Simulation summary

When an Au dopant on a Rh site (11-fold site) in Rh$_{5}$NbSi (P4/mmm) (site fraction 1/20) is calculated with HSE, the density of states within about 0.4 eV of the Fermi level is 0.508 states/eV per atom.
We ran GGA-PBEsol on neutral interstitial B in CuSr (Pnma) (Cu-rich case, periodic cell with 32 atoms) and found that its formation energy is 1.35 eV.
When a Bi dopant on a Te site (next to 3 Cd and 1 Mg) in ordered Mg$_{0.25}$Cd$_{0.75}$S$_{0.75}$Te$_{0.25}$ (Cm) (site fraction 1/4) is calculated with GGA-PBEsol (remark: doubtful), the net spin moment of the cell is 0.331 μB and the largest spin moment on one atom is 0.088 μB.
We ran HSE on a Ta dopant on a Sr site (next to 6 Ba and 8 Sr) in Sr$_{4}$Ba$_{3}$ (I4/mmm) (site fraction 1/20) and found that its density of states within about 0.4 eV of the Fermi level is 1.232 states/eV per atom.